DFT results

* Cu2AgF4 in #15: r²SCAN+U distance between the nearest copper and fluorine atoms 1.89 Å, distance between the nearest silver and fluorine atoms 2.44 Å
* Ga5Ru4Ni in #123: r2SCAN distance between the nearest nickel and gallium atoms 2.54 Å, distance between the nearest ruthenium and gallium atoms 2.55 Å